Simulation summary

| formula | symmetry | case | method | D_calc [g/cc] | average distance from each atom to its closest neighbor [Å] | lattice parameter a [Å] | lattice parameter b [Å] | unit cell dimension c [Å] | lattice parameter β (conventional cell) [deg] |
|---|---|---|---|---|---|---|---|---|---|
| gallium aluminum nitride Ga₂AlN₃ | Cm | Cm ordered phase, 50% dissimilar pairs | DFT-r2SCAN | 5.207 | 1.912 | 11.63 | 3.160 | 7.496 | 105.1 |